{"formula": "(11-20) MgZnS2 surface", "sg": "P3m1", "case": "9.7 Å thick layer", "xc": "hybrid DFT (HSE06)", "calculated lowest direct band-gap energy E_dir [eV]": 4.034}
{"formula": "(110) Fr4HfTe4 surface", "sg": "I-42m", "case": "10.9 Å thick layer", "xc": "MS0", "calculated lowest direct band-gap energy E_dir [eV]": 2.476}
{"formula": "CsAuTe", "sg": "Pmma", "case": "(001) surface, 7.3 Å film", "xc": "hybrid DFT (HSE06)", "calculated lowest direct band-gap energy E_dir [eV]": 1.942}
{"formula": "K3OBr", "sg": "P4/mbm", "xc": "HISS", "calculated lowest direct band-gap energy E_dir [eV]": 2.777}
{"formula": "Li2PtF6", "sg": "P42/mnm", "case": "(100) surface, 7.0 Å film", "xc": "HISS", "calculated lowest direct band-gap energy E_dir [eV]": 1.343}
{"formula": "(100) NaAgIn2Te4 surface", "sg": "I-42m", "case": "16.0 Å thick layer", "xc": "hybrid DFT (HSE06)", "calculated lowest direct band-gap energy E_dir [eV]": 1.026}
{"formula": "(001) BaCu2S2 surface", "sg": "Pnma", "case": "10.2 Å thick layer", "xc": "hybrid DFT (HSE06)", "calculated lowest direct band-gap energy E_dir [eV]": 1.533, "lab value": "bulk BaCu2S2 (α, Pnma): band gap 2.3 eV"}
{"formula": "(100) InGaNSb surface", "sg": "Pmn2_1", "case": "5.7 Å thick layer", "xc": "HISS", "calculated lowest direct band-gap energy E_dir [eV]": 1.683}